First-principles data

[HSE06 on r²SCAN geometries] Ce_Zn-doped MgZnO2 (Pmc21) at 12.5% site fraction, 2.6×10²¹ Ce/cm³, ordered-alloy model without spin-orbit coupling, periodic arrangement of neutral dopant atoms, undoped bulk r2SCAN cell dimensions (remark: this method missed its lab check): optical effective mass along a (undoped host with as many electrons in rigid bands) = 0.567 m_e, optical effective mass along b (undoped host with as many electrons in rigid bands) = 0.584 m_e, optical effective mass along c (undoped host with as many electrons in rigid bands) = 0.574 m_e